Simulation summary

ionization equilibrium [Cu(NO₃)(H₂O)₅]⁺ ⇌ H⁺ + [Cu(NO₃)(OH)(H₂O)₄] in aqueous media, ligand, in any protonation state: nitrate | r²SCAN-D4/SMD//B3LYP-D4 with no outer waters and a literature proton hydration energy (remark: the same calculation in ωB97M-V/SMD missed its lab check; the method's mean absolute error on like measurements is 4.0 log units) | acid dissociation exponent at 25 °C 6.0
interstitially incorporated Ni in amorphous HfSiO₄, q = +1, mean over supercells | r2SCAN meta-GGA (remark: a learned potential made the glass) | Q_Bader(Ni) at the saddle point of the migration path 0.78 e | M_tot at the migration TS 1 μ_B | Ni nearest-neighbor distance at the top of the migration barrier 1.99 angstrom | glass strain energy at the top of the migration barrier 0.71 eV
amorphous In-Ga-Zn-O (In:Ga:Zn = 1:4:1), O atom (bonded to 2 Ga and 1 Zn; 3.54 Å from the defect) at interstitial H (charge -1; as a hydroxyl; nearest metals Ga at 2.4 Å, Zn at 2.5 Å, Ga at 2.8 Å, In at 2.8 Å and Zn at 3.0 Å) | r2SCAN meta-GGA (remark: not checked against measurements; a learned potential made the glass; metals trap two of the electrons, and in HSE06 such forms are almost never as stable as charge +1; without the cell's charged background, about 0.2 eV higher per unit of positive charge; with the core hole its sign may differ) | O 1s binding energy shift without final-state effects, relative to the O average in the defect-free film 0.20 eV | change in the atom's initial-state O 1s binding energy on introducing the defect 0.12 eV
4H-silicon carbide, pair made of a P dopant on a Si site and a Si monovacancy, hexagonal and quasi-cubic Si sites, net spin 3 μB at charge 0 and 2 μB at charge -1, metastable configuration at charge -1 | DD-r²SCAN (remark: the spin is unsure; such values missed their lab check) | Franck–Condon relaxation energy in charge state 0 after a vertical transition from charge state -1 0.34 eV | Huang–Rhys factor S for relaxation in charge state 0 from the geometry of charge state -1 5.0 | effective harmonic phonon energy of the q = 0 potential energy curve in the 0/-1 configuration coordinate diagram 59 meV | Franck–Condon relaxation energy in charge state -1 after a vertical transition from charge state 0 0.29 eV | Huang–Rhys factor S for relaxation in charge state -1 from the geometry of charge state 0 4.2 | effective harmonic phonon energy of the q = -1 potential energy curve in the 0/-1 configuration coordinate diagram 57 meV
amorphous-phase InGaZnO₄, reaction Zn-O + HBr → Zn-Br + H-O of one molecule with one Zn-O bond, at one 1.97 Å bond picked for a low product, with the attacked Zn bonded to 4 O, and the leaving O to 2 Zn and 2 In at angles of 84°, 113° and 166° to the bond | PBE0-D3(BJ) on r²SCAN+rVV10 geometries (remark: the same calculation in r2SCAN+rVV10 missed its lab check on reaction energies; a learned potential made the glass; other bonds change too; the search is unsure in glasses with a metal; the molecule falls apart with no barrier; the attacked bond doesn't fully break) | energy of reaction from the separated gas molecule and glass, negative when energetically favored -1.07 eV
dititanium nitride in P4₂/mnm, vacancy-mediated Cd diffusion, Ti sublattice, paired with V_Ti, rich limits at the elemental references or the onset of spontaneous vacancy formation, other compounds not considered | PBEsol on r²SCAN geometries (remark: the same calculation in r2SCAN missed its lab check; diffusion in real samples may be far faster) | activation energy of diffusion with equilibrium vacancies, Ti-rich 5.50 eV | activation energy of diffusion with equilibrium vacancies, N-rich 3.29 eV
m-hafnia, pair made of a Nb dopant on a Hf site and a Sr dopant on a Hf site, minimum-energy configuration at every charge state | HSE06 hybrid DFT (remark: the supercell may bias an open shell's anisotropy; not checked against measurements) | dE_f/dε_∥ ((001) biaxial strain, tension positive, charge state -2, E_F = E_VBM) -300 meV/% | strain derivative of the defect formation energy under uniaxial tension along [100], charge state -2, Fermi level at the VBM -152 meV/%
cleavage of the Si–H bond in the SiH(GeH₃)(OH)–H cluster model of SiGe by OH⁻ in aqueous solution, 3 additional explicit water molecules, 1 M etchant, associative mechanism | ωB97M-V/SMD//B3LYP-D4 (remark: this method missed its lab check) | ΔG‡ at 25 °C (maximum rise in G from the reactants or any prior minimum) 56.0 kJ/mol | log10 of the pseudo-first-order Eyring rate constant per bond in s⁻¹ at 25 °C and 1 mol/L etchant 3.0 | log10 of the bimolecular Eyring rate constant per bond (L mol⁻¹ s⁻¹, 25 °C, dilute limit) 5.4
Ni-Al compound Ni₂Al₃ in P3̄m1, Na dopant on an Al site, most stable of the symmetry-inequivalent sites, chemical-potential limits from the pure elements or the onset of spontaneous vacancies, other compounds neglected | RPBE on r²SCAN geometries (remark: not checked against measurements) | Na impurity formation energy in the Ni-rich limit, referenced to bulk Na 1.93 eV | Na impurity formation energy in the Al-rich limit, referenced to bulk Na 2.92 eV
surface reaction MoCl₄_ads → MoCl₃_ads + Cl_ads on Mo(321) with 7.2 × 10¹⁴ cm⁻² of preadsorbed CO, slab cell with a surface area of 1.11 nm² | RPBE//rev-vdW-DF2 (remark: the layer rearranges into a higher form than its reference, and a lower one may exist; only an estimate, as no saddle converged; further bonds break past the saddle) | barrier height from the adsorbed reactant to the transition state 0.15 eV | transition-state level on the energy profile, with the gas-phase reactant as zero -1.02 eV | TS energy shift, covered minus clean surface, gas-referenced 2.71 eV
amorphous gallium-zinc oxide (1:2 Ga:Zn), Zn atom (bonded to 5 O; 3.81 Å from the defect) at an O vacancy holding two H (charge 0; as two H on metals; the missing O was bonded to 1 Ga and 3 Zn; nearest metals Ga at 1.7 Å, Zn at 2.2 Å, Zn at 2.4 Å, Zn at 2.5 Å and Zn at 3.3 Å) | r2SCAN meta-GGA (remark: such values missed their lab check; a learned potential made the glass; includes a lasting rearrangement of the glass) | ⁶⁷Zn quadrupolar coupling constant C_Q -13.2 MHz | η (EFG) 0.65
hydroxylated monoclinic ZrO2(-111), with 4.5 bridging OH per nm², intact adsorbed EtI, coverage 0.75 per nm² | r²SCAN on r²SCAN+rVV10 geometries | change in vacuum level on adsorption (after minus before) -0.34 eV
nickel monosilicide in Pnma, added Cl atom, in a Si site, the original Si pushed off it | LAK + defect scattering theory (remark: not checked against measurements; less reliable, as a host atom has left its site; another form has nearly the same energy) | orientationally averaged specific residual resistivity (dilute limit) 53.0 μΩ cm per at.%
one Zn atom on substrate-free monolayer 1H-MoSe₂ with an isolated O_Se point defect in the top Se sublayer, at the top of the penetration barrier | r²SCAN+rVV10 | vertical displacement from the sheet midplane, upward positive -0.53 angstrom | Bader charge on the Zn atom 0.46 e | Hirshfeld atomic spin moment, Zn 0.01 μ_B | N↑ − N↓ 0.0 μ_B | shortest Zn-Se distance 2.30 angstrom | shortest Zn-Mo distance 2.50 angstrom
gas-phase ligand exchange between ScBr₃ and SiCl(CH₃)₃ to form ScBr₂Cl and SiBr(CH₃)₃ | r²SCAN-D4//ωB97X-D3(BJ) (remark: not checked against measurements) | molar reaction enthalpy Δ_rH at T = 298 K 4.9 kJ/mol
(101)-oriented alpha-cristobalite SiO₂ with 4.9 Q3 Si-OH surface sites per nm², band of the Si-O stretch of OH bonded to Si (the lower in wavenumber of 2 such; 3 modes per cell) at the reacting site after the step Ge-O-H* + HfCl4 → Ge-O-HfCl3* + HCl (earlier: GeCl4 binds at O-H and loses Cl as HCl, then H2O replaces the grafted group's Cl with OH, releasing HCl (three times)), 1.6 nm² per periodic cell | DFT (PBEsol) (remark: not checked against measurements; the product may have lower forms; rough, from few k-points) | IR band intensity per simulation cell (sum over both field directions parallel to the surface) 630 km/mol
O vacancy near the interface of orthorhombic HfO₂(100) on amorphous Al₂O₃, in orthorhombic HfO₂, 0.8 Å from interface 1, at a mixed 1Al/2Hf coordinated site | HSE06 hybrid DFT (remark: one site in one model; this method missed its lab check) | Fermi contact coupling of 177Hf at the atom carrying the most spin, charge state +1 141.3 MHz
a Si dangling bond (backed by three O) near the interface of SiO2 on Si0.75Ge0.25(110) strained to Si, 4.3 Å into the amorphous SiO2 from interface 2, total charge 0, reaction: Si• + HCl → Si-Cl + H | r2SCAN meta-GGA (remark: one path at one site in one model; an end point may not be fully relaxed; a higher saddle may be missing; not checked against measurements) | activation energy of the forward reaction 0.66 eV | E_a,rev 1.49 eV
interstitial Cl in amorphous In-Ga-O with an In/Ga atomic ratio of 1/5, at a site where it rests at charge -1 as a chloride ion, with Cl bonded to Ga at 2.51 Å, Fermi level at the conduction band minimum, against ½Cl2 | r2SCAN meta-GGA (remark: a learned potential made the glass; not checked against measurements; one site in one model) | E^f (q = -1) -1.76 eV
silicon, pair made of an Au substitutional and interstitial vanadium, charge 0, spin 1, about C3v symmetry, nucleus: Si with 4 Si at 2.36 to 2.42 Å and 1 V at 2.74 Å, 2.74 Å from the atom with the most spin, mean of 3 alike | DD-PBE0 on HSE06 geometries (remark: the isotropic part lacks core polarization) | Si-29 contact hyperfine constant 3.58 MHz | axial spin-dipolar term b of the ²⁹Si A-tensor (A∥ = a_iso + 2b) -4.53 MHz
reaction MoH2Cp2(g) + 7/2 N2H4(g) → MoN(s) + 2 C2H2(g) + 6 HCN(g) + 8 H2(g) | r²SCAN+rVV10//rev-vdW-DF2 (remark: this method missed its lab check, putting depositions too far uphill) | ΔE_elec of reaction 10.81 eV | Gibbs free energy of reaction at 200 °C and 1 bar partial pressure of each gas 0.79 eV | Gibbs free energy of reaction at 300 °C and 1 bar partial pressure of each gas -0.84 eV | Gibbs free energy of reaction at 400 °C and 1 bar partial pressure of each gas -2.51 eV
the reaction Nb(CH3)3Cl2* → Nb(CH3)3Cl* + Cl* on Si-terminated NbSi2(10-12) precovered with 13.7 Si per nm², 1.53 nm² cell | harmonic transition-state theory on optB88-vdW//rev-vdW-DF2 (remark: the same calculation in rev-vdW-DF2 missed its lab check on clean surfaces' barriers; an adsorbed state may be short-lived; a ligand has nearly left the adsorbed molecule; the layer has a lower arrangement that the search missed; the barrier may be too high, as the path starts above the reactants' lowest state; may be too fast, as any rise to the separated fragments isn't counted) | log10(k_1/s⁻¹), forward step, T = 200 °C 2.8 | log10(k_1/s⁻¹), forward step, T = 300 °C 4.3 | log10(k_1/s⁻¹), forward step, T = 400 °C 5.4
dissociation of adsorbed H₂O₂ into 2 adsorbed OH on Ir(111) with 7.8 preadsorbed CO per nm², slab cell with a surface area of 1.03 nm² | RPBE//rev-vdW-DF2 (remark: the layer rearranges into a higher form than its reference, and a lower one may exist; it binds differently on the clean surface) | TS energy shift, covered minus clean surface, gas-referenced 0.63 eV
aluminum (100) surface, bare before adsorption, with 9.4 × 10¹⁴ Br atoms/cm² adsorbed, removal of one surface atom as AlBr3(g), 1.27 nm² slab cell | r²SCAN+rVV10 (remark: not checked against measurements; a rebuilt layer, which a real surface needn't reach; an upper bound) | energy of removal at the most favourable site found, using surface ligands where any are needed 1.06 eV
clean Rh(111), band of the Ti-Cl stretch of Cl bonded to Ti (one mode per cell) at the reacting site before the step TiCl3* → TiCl2* + Cl* (earlier: TiCl4 dissociates at its bond to Cl), 1.0 nm² per periodic cell | rev-vdW-DF2 | d_avg of the bonds involved in the stretching mode 2.216 angstrom
a 6-atom Al cluster on β-Si3N4(10-10) with 4.5 NH2 and 4.5 NH per nm², lowest form found, unreacted with the surface | rev-vdW-DF2 (remark: the same calculation in r2SCAN+rVV10 missed its lab check; may include a change of the surface itself; a cluster changed between flat and heaped in this method; the flat form isn't level) | energy released per atom when isolated adatoms aggregate into the cluster (positive if exothermic) 1.11 eV | energy cost of splitting off one atom as an isolated adatom 1.58 eV
substrate-free film of 10 cation planes cut parallel to (110) from a halite-type AlN crystal (Fm-3m), 2×2 slab model with a 46 Å² cross section, 5 H₂O added to each of its two faces | r²SCAN+rVV10 (remark: not checked against measurements) | cation layer 1–2 spacing change vs. bulk (layer 1 at surface, avg. of both sides) 1.2 % | cation layer 2–3 spacing change vs. bulk (layer 1 at surface, avg. of both sides) -0.1 % | cation layer 3–4 spacing change vs. bulk (layer 1 at surface, avg. of both sides) 0.2 % | cation layer 4–5 spacing change vs. bulk (layer 1 at surface, avg. of both sides) -0.1 % | cation layer 5–6 spacing change vs. bulk (layer 1 at surface, avg. of both sides) 0.1 %
gas-phase ligand exchange between WH₂F₄ and AlH₃ to form WH₃F₃ and AlH₂F | CCSD(T)//ωB97X-D3(BJ) (remark: not checked against measurements) | molar reaction enthalpy Δ_rH at T = 298 K -114.9 kJ/mol
reaction C2* → 2 C* on Mo/Si-terminated tetragonal MoSi2(110) | RPBE//rev-vdW-DF2 (remark: a much lower path may exist) | barrier height from the adsorbed reactant to the transition state 2.27 eV
a-Si₂N₂O (1.7 NH₂ nm⁻², 3.4 OH nm⁻², 3.4 NH nm⁻²), etch step (*N)(*O)2Si(OH) + H2O(g) + H2O(g) → (*N)(*O)Si(OH)2 + *OH + H2O(g) (H2O breaking the Si-O back bond, with a second H2O as the proton's relay), Si site with initial Si-O bond lengths of 1.62, 1.63 and 1.63 Å and Si-N of 1.71 Å, cleavage of the 1.63 Å bond, 1.18 nm² surface cell | r²SCAN+rVV10 (remark: not checked against measurements; its edge-sharing tetrahedra may be unusually reactive; one patch of a glass that a learned potential made; one site of one small amorphous model; the surface is metastable, as it has a lower form) | overall reaction energy (isolated reactants to isolated products) 0.03 eV | ΔE_rxn from isolated reactants to adsorbed products (before desorption) -1.05 eV
gaseous InClBr, name: bromochloroindium | G0W0@ωB97X-D3(BJ)//ωB97X-D3(BJ) (remark: not checked against measurements) | binding energy of the occupied level numbered 7 from the HOMO, degenerate sets counted once 14.6 eV | binding energy of the occupied level numbered 8 from the HOMO, degenerate sets counted once 23.6 eV | binding energy of the occupied level numbered 9 from the HOMO, degenerate sets counted once 24.0 eV | binding energy of the occupied level numbered 10 from the HOMO, degenerate sets counted once 24.3 eV | binding energy of the occupied level numbered 11 from the HOMO, degenerate sets counted once 25.7 eV | binding energy of the occupied level numbered 12 from the HOMO, degenerate sets counted once 25.9 eV
surface reaction H₂O* → OH* + H* over PtSi(011), Si-terminated, axes b < a < c, with a preadsorbed Si density of 15.8 per nm², slab cell with a surface area of 1.58 nm² | r²SCAN+rVV10//rev-vdW-DF2 (remark: the same calculation in rev-vdW-DF2 missed its lab check on clean surfaces' barriers; the surface itself rearranges; the layer rearranges into a lower form than its reference; an adsorbed state may be short-lived; the search may have missed a lower arrangement of the layer) | activation energy of the reverse reaction from the separately adsorbed products 1.76 eV